DFT results

an O vacancy decorated with H and F near the interface of amorphous Al2O3 on amorphous InGaZnO4 (a-Al2O3 side of interface 1, d = 5.1 Å) was studied in TASK (remark: one site in one model; shallow levels aren't counted), where its stable charge state q for any E_F in the a-InGaZnO4 gap equals 2 e.
Within DFT (r2SCAN), Ga replacing Si near the amorphous SiO2/amorphous InGaZnO4 interface (structural model 2) (4-coordinated site (all O) in amorphous SiO2, 5.7 Å away from interface 1) (remark: one site in one model; shallow levels aren't counted) is found to have a stable charge state q for any E_F in the a-InGaZnO4 gap of -1 e.
tungsten on the gallium site near the interface of a-HfO2 on a-InGaZnO4 (a-InGaZnO4 side of interface 1, d = 6.1 Å) was studied in HISS (remark: one site in one model; shallow levels aren't counted; includes a wider rearrangement of the stack), where its stable charge state q for any E_F in the a-InGaZnO4 gap equals 3 e.